Q: What does r2SCAN+U give for Sr₂CoTaO₆ in Fm-3m?
A: The average QTAIM charge of Sr is 1.63 e, the average QTAIM charge of Co is 1.59 e, the average QTAIM charge of Ta is 2.94 e and the average QTAIM charge of O is -1.30 e.

Q: What does r2SCAN+rVV10 give for Ba₃Ag₂Te₄ in C2/m?
A: The average QTAIM charge of Ag is 0.11 e, the average QTAIM charge of Ba is 1.39 e and the average QTAIM charge of Te is -1.10 e.

Q: What does r2SCAN+rVV10 give for C₅H₁₀Cl₂O₂ in Cc?
A: The average QTAIM charge of C is 0.25 e, the average QTAIM charge of H is 0.18 e, the average QTAIM charge of O is -1.21 e and the average QTAIM charge of Cl is -0.30 e.

Task: estimate the r²SCAN result for La₂Zn₂Ga in Cmmm.
Answer: average QTAIM charge of La 1.22 e, average QTAIM charge of Zn -0.67 e and average QTAIM charge of Ga -1.10 e

Task: estimate the r²SCAN result for Sr₂Zn₂Sb₂O in P6₃/mmc.
Answer: average QTAIM charge of Sr 1.49 e, average QTAIM charge of Zn 0.45 e, average QTAIM charge of Sb -1.23 e and average QTAIM charge of O -1.41 e

Task: estimate the r2SCAN+U result for CuFeAtO₆ in P4₂nm.
Answer: average QTAIM charge of Cu 1.46 e, average QTAIM charge of Fe 1.98 e, average QTAIM charge of At 3.04 e and average QTAIM charge of O -1.08 e

Q: What does r2SCAN+U give for Ba₃FeRu₂O₉ in P6₃mc?
A: The average QTAIM charge of Ba is 1.61 e, the average QTAIM charge of Fe is 1.85 e, the average QTAIM charge of Ru is 1.94 e and the average QTAIM charge of O is -1.17 e.

Q: What does r²SCAN give for ScNi₂P₂ in P4/nmm?
A: The average QTAIM charge of Sc is 1.65 e, the average QTAIM charge of Ni is -0.15 e and the average QTAIM charge of P is -0.67 e.